{"formula": "Fd-3m Si_(1−x)Cd_x with x = 0.781% (3.9×10²⁰ substitutional Cd atoms per cm³)", "case": "periodic arrangement of neutral dopant atoms, cell size and shape as in the undoped r2SCAN bulk", "xc": "r²SCAN", "remark": "not checked against measurements", "theoretical bandgap variation arising from impurity-induced lattice strain alone [eV]": 0.006}
{"formula": "Mo-doped In2O3 (Ia-3, 9.5×10²⁰ cm⁻³, 3.12% of In sites substituted)", "case": "neutral periodic dopants (6 O neighbours), undoped r2SCAN lattice, -3 site symmetry", "xc": "r²SCAN", "remark": "not checked against measurements; another form is close in energy, and other methods may prefer it", "theoretical bandgap variation arising from impurity-induced lattice strain alone [eV]": 0.008}